PBE predicts that orthorhombic ordered In0.5Ga0.5P0.5Sb0.5 (Pmm2, orthorhombic) (under biaxial strain of -2.4% in the (001) plane) has an average volume per atom of 27 Å³ per atom.
PBE gives NdFe4C4 (P42/n) an average volume per atom of 10 Å³ per atom.
PBEsol gives Mo6BC3 (Amm2) an average volume per atom of 11 Å³ per atom.
PET-MAD-S 1.6 (machine-learned potential) predicts that InSbAl2As4 (Pm) has an average volume per atom of 27 Å³ per atom.